In2Ga3AsSb4 (R3m, rhombohedral), (11-20) surface, 6.6 Å film; HSEsol; VBM depth below vacuum: 5.1 eV
NbVMn2 (P4/mmm, tetragonal), (110) surface, 4.1 Å film; r2SCAN (remark: doubtful); specific surface energy: 2.1 J m⁻²
MgTiNi (P4/nmm, tetragonal), (100) surface, 6.0 Å film; r2SCAN; electronic DOS in a window of about ±0.2 eV centered on the Fermi energy: 0.654 states/eV per atom
RhCo3Pt, (11-20)-cut slab, about 8 Å thick, with Cu for the outermost Rh; PBEsol; electronic DOS in a window of about ±0.2 eV centered on the Fermi energy: 1.182 states/eV per atom; spin polarisation of the electronic states near the Fermi level: -46.23 %; max. atomic spin moment m_s: 1.970 μ_B